Calculated properties

Al₄Ti₃C₆(101̄1) surface in R3̄m, #166, C-terminated, with Ti and Al beneath
functional: r²SCAN
surface energy γ: 2.37 J m⁻²

Sr2GaWO6 in P21/c, (100) surface, ending in half a plane of Ga over O
functional: r2SCAN+U
surface energy γ: 0.69 J m⁻²

Cs₂RbCoC₆N₆(1 0 1̄) surface in P2₁/c, #14, terminated by N (out of CN₂), with CN (out of CN₂) and N beneath
functional: r²SCAN
surface energy γ: 0.22 J m⁻²

AsPO₄(1 0 0) surface in Pnma, #62, terminated by O (out of PO), with P (out of PO) and 2 O beneath
functional: r2SCAN+rVV10
surface energy γ: 0.53 J m⁻²

oP10-CrB₄(1 0 1) surface, B-terminated, with B and Cr beneath
functional: r²SCAN
surface energy γ: 2.45 J m⁻²

Rb₂Mo₃O₁₂Se(101̄0) surface in P6₃, #173, terminated by a half layer of O, with a half layer of O and O beneath
functional: r²SCAN
surface energy γ: 0.36 J m⁻²

BiY₂O₂(1 0 1) surface in I4/mmm, #139, terminated by a half layer of Bi, with O beneath
functional: r²SCAN
surface energy γ: 0.85 J m⁻²

RhScGe(101̄0) surface in P6̄2m, #189, Sc-terminated, with Ge beneath
functional: r²SCAN
surface energy γ: 2.11 J m⁻²

palmierite-type V₂Ba₃O₈(101̄1) surface, terminated by a half layer of Ba, with Ba and O beneath
functional: r²SCAN
surface energy γ: 0.66 J m⁻²

Mn₃Cs₂Te₄(0 0 1) surface in Ibam, #72, terminated by a half layer of Cs, with 2 Te beneath
functional: r2SCAN+rVV10
surface energy γ: 0.34 J m⁻²

SrBi2O4 in C2/m, (100) surface, ending in Bi over 2 O
functional: r2SCAN+rVV10
surface energy γ: 0.18 J m⁻²

TaFeBa₂O₆(1 1 0) surface in Fm3̄m, #225, terminated by a half layer of O, with Ba₂FeTaO₂ beneath
functional: r2SCAN+U
surface energy γ: 1.24 J m⁻²

RhSr₂O₄(1 0 1) surface in I4/mmm, #139, terminated by a half layer of O, with Sr beneath
functional: r²SCAN
surface energy γ: 1.28 J m⁻²

ScHf2Fe3 in P4/mmm, (101) surface, ending in HfFe over ScFe
functional: r²SCAN
surface energy γ: 2.81 J m⁻²

stannite-type SnFeCu₂Se₄(1 0 1) surface, terminated by a half layer of Sn, with Se beneath
functional: r²SCAN
surface energy γ: 0.55 J m⁻²

Mg₂B(0001) surface in P3̄m1, #164, Mg-terminated, with Mg and 2 B beneath
functional: r²SCAN
surface energy γ: 0.67 J m⁻²

10H-SiC(112̄0) surface in P3m1, #156, SiC-terminated, with SiC beneath
functional: r²SCAN
surface energy γ: 3.07 J m⁻²
experiment: SiC (phase not stated): mean surface energy 2.8 J/m² (ceramic)

B33 ZrNi in Cmcm, (021) surface, ending in Ni over Zr
functional: r²SCAN
surface energy γ: 2.40 J m⁻²

CoGeTe₃(0001) surface in R3̄, #148, terminated by 3 Te, with Ge beneath
functional: r2SCAN+rVV10
surface energy γ: 0.17 J m⁻²

Cs₄B₉S₉(0 0 1) surface in P1̄, #2, Cs-terminated, with S and Cs beneath
functional: r²SCAN
surface energy γ: 0.16 J m⁻²

AgSnO(PO4) in C2/c, (100) surface, ending in O over O and AgSnOP
functional: r²SCAN
surface energy γ: 0.59 J m⁻²

BiNdBa₂O₆(0 0 1) surface in C2/m, #12, terminated by a half layer of Bi, with 2 O beneath
functional: r²SCAN
surface energy γ: 1.10 J m⁻²

Hg2SnS2Br2 in P21/c, (10-2) surface, ending in S over Hg, S and Sn
functional: r2SCAN+rVV10
surface energy γ: 0.21 J m⁻²

LaSbS(0 0 1) surface in P4/nmm, #129, S-terminated, with La beneath
functional: r2SCAN+rVV10
surface energy γ: 0.80 J m⁻²